{"formula": "Ba2Al4Si3Ge", "sg": "P-4m2, no. 115", "case": "neutral missing Si atom (v(Si)) (5-fold site), 30-atom cell", "xc": "HSE06", "density of states within about 0.4 eV of the Fermi level [states/eV per atom]": 0.313}